Simulation summary

Crystal  Space group  System  Functional  Calculated widest gap near the Fermi level [eV]  Calculated gap between filled and empty levels [eV]
ZnCdSeTe  R3m  neutral native Cd interstitial (Cd_i), 28-atom supercell  HISS  1.390  1.390